DFT results

Al diffusion along the Mo(110)/Ta-terminated WC-type TaN(0001) coincidence interface, 15:14 lattice match, 0.4° rotation, strains of 1.4% and -0.7% in TaN
functional: r²SCAN
remark: this method missed its lab check; an idealized interface
excess energy of Al on a substitutional site over the most favorable Al configuration there: 0.00 eV
ΔE(Al_Mo–V_Mo) vs. the lowest-energy Al configuration there: 2.80 eV

Al diffusion along the Σ7 (321)[-111] symmetric tilt grain boundary in fcc Ir
functional: r²SCAN
remark: this method missed its lab check
excess energy of Al on a substitutional site over the most favorable Al configuration there: 0.00 eV
ΔE(Al_Ir–V_Ir) vs. the lowest-energy Al configuration there: 1.19 eV
Al interstitial(cy) energy relative to the Al ground-state configuration there: 1.06 eV